r2SCAN+rVV10 predicts that the neutral point defect v_Se in GeAs₄Se₈ (space group No. 216) (16e (0.12, 0.12, 0.12), Se-rich environment) has an E_f (unrelaxed) of 1.72 eV and a change in net magnetisation of 0.0 μB.
r2SCAN gives a single antimony impurity atom in eta-Mn₃N₂ (remark: it replaces Mn) a solution energy at the solubility limit of 2.95 eV and a solute-induced volume change of 8.9 Å³ per solute atom.
r2SCAN gives the (10-10) surface of CaGaGe (space group P63/mmc) (ending in half a plane of Ca over GaGe) a displacement of surface calcium atoms away from the middle of the slab of -0.26 Å.
HSE06 predicts that the point defect Nb_Ti in ordered Hf₀.₅Ti₀.₅O₂ (space group No. 13) has a transition level ε(0/1+) measured from the VBM of 3.77 eV and a transition level ε(0/1+) measured down from the CBM of 1.06 eV.
r2SCAN+rVV10 predicts that SnBi₂Se₄ (space group No. 166) has a 1L electron affinity of 4.94 eV, a layer thickness d (between outermost atomic centres) of 10.50 Å, a lattice strain on going from bulk to free-standing monolayer of -0.3 %, a bulk layer spacing d of 13.23 Å and a shortest interlayer contact of 3.67 Å.
r2SCAN+rVV10 gives the (10-10) surface of TlCrTe2 (space group P-3m1) (ending in Te over TlCr) an E_vac − E_F of 4.84 eV.
r2SCAN gives a Cu₄La₃P₄O₂(0 0 1) slab (space group No. 139) (P-terminated, with La beneath) an E_vac − E_F of 4.25 eV.
r2SCAN with HSE06 band edges predicts that the point defect N_O in Bi₂Sr₂O₂Se₃ (space group No. 12) has a ZPL (e⁻ capture at q = 0) of 1.37 eV, a Franck–Condon relaxation energy on electron trapping by the 0 charge state of 0.52 eV, a ⟨ħω⟩ (e⁻ capture, initial q = 0) of 24 meV, a lower-bound estimate of the Huang–Rhys parameter S for electron trapping in charge state 0 of 21.4, a classical ΔE_b for nonradiative electron capture at charge 0 of 0.34 eV and a PL band maximum ħω_max for radiative capture of a CBM electron in charge state 0 of 0.85 eV.
r2SCAN gives the Cd–Mg exchange defect in ordered Mg₀.₂Cd₀.₈O (space group No. 82) (charge: 0) a defect formation energy E_form of a closely spaced antisite pair of 0.11 eV.
r2SCAN+rVV10 with HSE06 band edges predicts that the point defect Zr_Ho in CdHoCsTe₃ (space group No. 63) (growth conditions giving the lowest defect formation energy) has a defect formation energy at the valence band maximum (q = +1) of -0.58 eV, a defect formation energy at the valence band maximum (q = 0) of 0.57 eV and a defect formation energy at the valence band maximum (q = -1) of 2.49 eV.
r2SCAN gives the (001) surface of Ba2Sn (space group Pnma) (ending in Ba over Sn, from the bulk band edges) an electron affinity (EA) of 1.87 eV.
HSE06 gives the Cl_Te-Hᵢ complex in zincblende ZnTe (remark: the host may rearrange around Cl_Te–H_i(-2); at or just beyond a band edge in HSE06) a transition level ε(2−/0) measured from the VBM of 2.25 eV and a transition level ε(2−/0) measured down from the CBM of -0.02 eV.
HSE06 gives the C_O-Ta_Hf complex in m-HfO₂ a metastable transition level ε(1+/2+) measured from the VBM of 2.69 eV, a metastable transition level ε(1+/2+) measured down from the CBM of 3.00 eV, a metastable transition level ε(0/1+) measured from the VBM of 2.64 eV, a metastable transition level ε(0/1+) measured down from the CBM of 3.05 eV, a metastable transition level ε(1−/0) measured from the VBM of 2.62 eV and a metastable transition level ε(1−/0) measured down from the CBM of 3.07 eV.
r2SCAN predicts that a Mn₄Bi₃LaO₁₂(1 0 0) slab (space group No. 6) (terminated by 2 O, with O, LaBiMn₂, O, 2 O, 2 O and O beneath) has an E_vac − E_F of 4.17 eV.
r2SCAN gives an AlY₂Ge₃(0 0 1) slab (space group No. 62) (Y-terminated, with Al beneath) an E_vac − E_F of 3.19 eV.
r2SCAN predicts that Na on Mg's site next to Ti on Mg's site in MgO (space group Fm-3m) has a pair binding energy ((Na_Mg-Ti_Mg) (q = +1) from Na_Mg (q = -1) + Ti_Mg (q = +2), isolated defects minus complex) of 0.98 eV, a pair binding energy ((Na_Mg-Ti_Mg) (q = 0) from Na_Mg (q = -1) + Ti_Mg (q = +1), isolated defects minus complex) of 0.54 eV and a pair binding energy ((Na_Mg-Ti_Mg) (q = -1) from Na_Mg (q = -1) + Ti_Mg (q = 0), isolated defects minus complex) of 0.10 eV.
r2SCAN+rVV10 predicts that a self-localized hole in BiSe₂ (space group No. 12) (remark: no self-trapped carrier was found) has an energy gain of the trapped state over the delocalized state of 0.00 eV.
r2SCAN with HSE06 band edges gives the point defect Y_Ba in TaLaBa₂O₆ (space group No. 12) (remark: further charges may be stable) a ZPL energy for hole capture by the 0 charge state of 4.65 eV, a reorganization energy for hole capture by the q = 0 defect of 0.95 eV, an average vibrational quantum for hole capture by a center of charge 0 of 72 meV, a lower bound on the Huang–Rhys factor S for hole capture in charge state 0 of 13.2, a classical nonradiative hole-trapping barrier (defect charge 0 before capture) of 3.62 eV and a PL peak position for radiative hole capture by the 0 charge state of 3.70 eV.
r2SCAN with HSE06 band edges gives the point defect Fe_In in InPrO₃ perovskite an unpaired electron number in the q = +2 state of 3, an unpaired electron number in the q = +1 state of 4, an unpaired electron number in the q = 0 state of 5 and an unpaired electron number in the q = -1 state of 4.
r2SCAN gives the (001) surface of AgMn(PO4)2 (space group C2/m) (ending in half a plane of Ag over O) a m_loc of the uppermost Ag sites of 0.33 μB and a m_loc of the uppermost Mn sites of 2.41 μB.
r2SCAN+rVV10 with HSE06 band edges gives the point defect Mg_Cu in CuYTe₂ (space group No. 156) (growth conditions giving the lowest defect formation energy) an energy of defect formation with the Fermi level at the gap centre of 1.16 eV.
r2SCAN predicts that the (10-10) surface of BaZnO2 (space group P3121) (ending in ZnO over ZnO, from the bulk band edges) has an E_vac − E_VBM of 5.38 eV.
HSE06 gives the point defect Sᵢ in sodalite-type Mg₄P₆N₁₂S a transition level ε(0/1+) measured from the VBM of 0.94 eV, a transition level ε(0/1+) measured down from the CBM of 5.41 eV, a transition level ε(1−/0) measured from the VBM of 4.53 eV, a transition level ε(1−/0) measured down from the CBM of 1.82 eV, a transition level ε(2−/1−) measured from the VBM of 4.81 eV and a transition level ε(2−/1−) measured down from the CBM of 1.55 eV.
DD-RSH-CAM predicts that the point defect v_N in Cd(CH₄N₂S)₂(SCN)₂·2H₂O (space group No. 2) has a transition level ε(0/1+) measured from the VBM of 3.46 eV, a transition level ε(0/1+) measured down from the CBM of 3.01 eV, a transition level ε(1−/0) measured from the VBM of 3.76 eV, a transition level ε(1−/0) measured down from the CBM of 2.71 eV, a transition level ε(2−/1−) measured from the VBM of 4.38 eV and a transition level ε(2−/1−) measured down from the CBM of 2.08 eV.
r2SCAN gives the (110) surface of MnNi4 (space group I4/m) (ending in half a plane of Mn over Ni) a surface formation energy of 2.44 J/m^2.
r2SCAN with HSE06 band edges gives N on O's site in SrTiSiO5 (space group C2/c) (site 8f at 0.19 0.43 0.9) (remark: further charges may be stable) a transition level ε(2+/3+) measured from the VBM of 1.03 eV, a transition level ε(2+/3+) measured down from the CBM of 3.49 eV, a transition level ε(1−/2+) measured from the VBM of 2.19 eV and a transition level ε(1−/2+) measured down from the CBM of 2.33 eV.
HSE06 predicts that the Mg_Al-v_Al complex in theta-Al₂O₃ (space group No. 12) (remark: Mg_Al–v_Al(+2) can rearrange into a lower defect; the host may rearrange around Mg_Al–v_Al(+2); Mg_Al–v_Al can rearrange into a lower defect; shallow levels aren't counted) has a highest stable charge state q_max of 2 e.
r2SCAN with HSE06 band edges gives the point defect v_Cu in stannite SnCdCu₂Se₄ (space group No. 121) (growth conditions giving the lowest defect formation energy) a defect formation energy at the valence band maximum (q = 0) of 0.65 eV and a defect formation energy at the valence band maximum (q = -1) of 0.69 eV.
r2SCAN with HSE06 band edges gives the point defect N_Se in CuSrSbOSe₂ (space group No. 11) (2e site at (0.58, 0.25, 0.71), most favorable growth conditions for the defect) a defect formation energy at the valence band maximum (q = 0) of 3.03 eV and a defect formation energy at the valence band maximum (q = -1) of 3.09 eV.
r2SCAN gives the (100) surface of Heusler Pd2HfAl (space group Fm-3m) (ending in half a plane of Pd over HfAl) a displacement of surface palladium atoms away from the middle of the slab of -0.21 Å.
HSE06 gives a VMg₂BiO₆(2 2 1) slab (space group No. 63) (terminated by half a layer of O, with half a layer of O and O beneath, from the bulk band edges) an E_vac − E_VBM of 7.93 eV.
HSE06 gives a randomly mixed alloy of Y₀.₈₇₅La₀.₁₂₅VO₄ (space group No. 141) an energy gap E_g from the VBM to the CB valley at k ≈ (0, 0, 0.19) of 4.64 eV.